Calculated properties

According to scalar-relativistic r²SCAN, a free pair of neutral krypton and iridium atoms (most stable electronic state found) has an excitation energy from the lowest to the next electron configuration found at 2 Å of 0.55 eV, an excitation energy from the lowest to the next electron configuration found at 2.2 Å of 0.32 eV, an excitation energy from the lowest to the next electron configuration found at 2.4 Å of 0.09 eV, an excitation energy from the lowest to the next electron configuration found at 2.6 Å of 0.06 eV and an excitation energy from the lowest to the next electron configuration found at 2.8 Å of 0.05 eV.
According to scalar-relativistic r²SCAN, a free pair of neutral aluminum and scandium atoms (most stable electronic state found) has an excitation energy from the lowest to the next electron configuration found at 1.6 Å of 0.47 eV, an excitation energy from the lowest to the next electron configuration found at 1.8 Å of 0.03 eV, an excitation energy from the lowest to the next electron configuration found at 2 Å of 0.03 eV, an excitation energy from the lowest to the next electron configuration found at 2.2 Å of 0.15 eV and an excitation energy from the lowest to the next electron configuration found at 2.4 Å of 0.03 eV.
At the scalar-relativistic r²SCAN level, a free pair of neutral hydrogen and zinc atoms (most stable electronic state found) shows an excitation energy from the lowest to the next electron configuration found at 0.6 Å of 0.97 eV.
At the scalar-relativistic r²SCAN level, an isolated pair of neutral Rh and Tl atoms (lowest electronic state found) shows an excitation energy from the lowest to the next electron configuration found at 2.2 Å of 0.09 eV and an excitation energy from the lowest to the next electron configuration found at 2.4 Å of 0.23 eV.
According to scalar-relativistic r²SCAN, a free pair of neutral calcium and mercury atoms (most stable electronic state found) has an excitation energy from the lowest to the next electron configuration found at 0.3 Å of 0.96 eV, an excitation energy from the lowest to the next electron configuration found at 0.45 Å of 0.23 eV, an excitation energy from the lowest to the next electron configuration found at 0.5 Å of 0.54 eV, an excitation energy from the lowest to the next electron configuration found at 0.6 Å of 0.53 eV, an excitation energy from the lowest to the next electron configuration found at 1.4 Å of 0.75 eV and an excitation energy from the lowest to the next electron configuration found at 1.5 Å of 0.44 eV.
According to scalar-relativistic r²SCAN, a free pair of neutral lithium and cesium atoms (most stable electronic state found) has an excitation energy from the lowest to the next electron configuration found at 0.1 Å of 0.07 eV, an excitation energy from the lowest to the next electron configuration found at 0.125 Å of 0.55 eV, an excitation energy from the lowest to the next electron configuration found at 0.2 Å of 0.73 eV, an excitation energy from the lowest to the next electron configuration found at 0.25 Å of 0.48 eV, an excitation energy from the lowest to the next electron configuration found at 0.3 Å of 0.75 eV and an excitation energy from the lowest to the next electron configuration found at 0.4 Å of 0.13 eV.
According to scalar-relativistic r²SCAN, a free pair of neutral oxygen and cesium atoms (most stable electronic state found) has an excitation energy from the lowest to the next electron configuration found at 0.3 Å of 0.91 eV, an excitation energy from the lowest to the next electron configuration found at 0.4 Å of 0.12 eV, an excitation energy from the lowest to the next electron configuration found at 0.45 Å of 0.20 eV and an excitation energy from the lowest to the next electron configuration found at 0.5 Å of 0.55 eV.
At the scalar-relativistic r²SCAN level, a free pair of neutral beryllium and gold atoms (most stable electronic state found) shows an excitation energy from the lowest to the next electron configuration found at 0.7 Å of 0.92 eV and an excitation energy from the lowest to the next electron configuration found at 0.8 Å of 0.36 eV.
According to scalar-relativistic r²SCAN, a free pair of neutral iron and hafnium atoms (most stable electronic state found) has an excitation energy from the lowest to the next electron configuration found at 0.7 Å of 0.40 eV, an excitation energy from the lowest to the next electron configuration found at 0.8 Å of 0.42 eV, an excitation energy from the lowest to the next electron configuration found at 0.9 Å of 0.67 eV, an excitation energy from the lowest to the next electron configuration found at 1 Å of 0.77 eV, an excitation energy from the lowest to the next electron configuration found at 1.1 Å of 0.76 eV and an excitation energy from the lowest to the next electron configuration found at 1.2 Å of 0.74 eV.
According to scalar-relativistic r²SCAN, a free pair of neutral chlorine and tellurium atoms (most stable electronic state found) has an excitation energy from the lowest to the next electron configuration found at 0.9 Å of 0.10 eV.
At the scalar-relativistic r²SCAN level, a free pair of neutral fluorine and molybdenum atoms (most stable electronic state found) shows an excitation energy from the lowest to the next electron configuration found at 1.3 Å of 0.15 eV, an excitation energy from the lowest to the next electron configuration found at 1.4 Å of 0.39 eV and an excitation energy from the lowest to the next electron configuration found at 1.5 Å of 0.82 eV.
At the scalar-relativistic r²SCAN level, an isolated pair of neutral Ag and Pt atoms (lowest electronic state found) shows an excitation energy from the lowest to the next electron configuration found at 0.4 Å of 0.59 eV, an excitation energy from the lowest to the next electron configuration found at 0.45 Å of 0.28 eV, an excitation energy from the lowest to the next electron configuration found at 0.5 Å of 0.99 eV, an excitation energy from the lowest to the next electron configuration found at 0.8 Å of 0.70 eV, an excitation energy from the lowest to the next electron configuration found at 0.9 Å of 0.11 eV and an excitation energy from the lowest to the next electron configuration found at 1 Å of 0.33 eV.